r2SCAN-D4//ωB97X-D3(BJ) gives gaseous CoCp(C2Me2) (name: (2-butyne)(cyclopentadienyl)cobalt) (remark: not checked against measurements) a vertical detachment energy (VDE) of the anion of 0.90 eV. PBE0-D3(BJ)//ωB97X-D3(BJ) predicts that gaseous Ru(CO)(tBu-dad) (name: carbonyl(1,4-di-tert-butyl-1,4-diazabutadiene)ruthenium) (remark: not checked against measurements) has a vertical detachment energy (VDE) of the anion of 1.36 eV.